Compound; Space group; System; expt.; Theory; Remark; Result
AlNiTh(10-10); P-62m; 12.0 Å thin film; -; MACE-MPA-0 (machine-learned potential); -; surface energy 1.32 J/m²
Ga2Ge2O7(010); C2/m; 8.5 Å thin film; -; hybrid DFT (HSE06); -; surface energy 0.82 J/m²
NbPd2Si2Ti; Pmn2_1; -; -; SCAN; doubtful: the average over energy may be far from the value at the Fermi level itself, and can even change the other way; density of states within about 0.4 eV of the Fermi level 0.527 states/eV per atom
AgTbTe2(001); P-42_1m; 9.4 Å thin film; -; DFT (r2SCAN); not the ground state; largest spin moment on one atom 5.841 μB
NaMoO2; P-1; Ta substituting for Mo (site 2 of 2), 1 in 8; -; PET-OMAD-S (machine-learned potential); doubtful; substitution energy -1.52 eV
Au3TaSe2S2; Cmm2; -; -; DFT (PBEsol); -; volume 26.1 Å³ per atom
B4Nb3V; Cm; -; -; r2SCAN-L; doubtful: it includes the strain energy of another functional's geometry; energy of mixing from NbB and VB in the Cmcm structure 43.93 meV/atom
Nb(001); Cccm; 4.8 Å thin film; bulk Nb (phase not stated): band gap 0 eV (a metal, no gap); hybrid DFT (HSE06); -; calculated band gap 0.00 eV
In2OSc4; I4/mmm; -; -; WC; -; calculated band gap 0.00 eV
AlAsZr4; P4/mcc; neutral nitrogen interstitial, 24-atom supercell, referenced to the pure elements; -; DFT (PBEsol); -; formation energy -1.80 eV
BaCd2Ge2Li2; R-3m; lead atom occupying a germanium lattice site, substitution level 1/8; -; DFT-LDA; -; density of states within about 0.4 eV of the Fermi level 0.247 states/eV per atom
ILiNi2O6; R3; neutral missing nickel atom (site 1 of 2), 40-atom supercell, referenced to the pure elements; -; SCAN+rVV10; doubtful: it includes the strain energy of another functional's geometry; formation energy 4.70 eV
BeCdMgSe3; Cc; -; -; hybrid DFT (HSE06); -; energy of mixing from Be2CdSe3 and Mg2CdSe3 in the Cc structure 10.45 meV/atom
chalcopyrite AgInTe2; -; -; formation enthalpy -123 kJ/mol; PET-MAD-S 1.6 (machine-learned potential); -; formation energy -0.38 eV per atom
MnPt3Si4Sr2; P-4m2; gallium atom occupying a silicon lattice site (site 3 of 3), dopant: Ga, 25%; -; hybrid DFT (HSE06); -; "density of states within about 0.4 eV of the Fermi level 0.376 states/eV per atom; spin polarisation near the Fermi level -2.72 %; net spin moment of the cell 4.025 μB; largest spin moment on one atom 4.244 μB"
CsNa2Bi; R-3m; neutral Na vacancy, 32-atom cell; -; DFT (r2SCAN); -; "mean outward shift of the defect site's first shell of neighbours -0.123 Å; largest shift of a host atom 0.313 Å"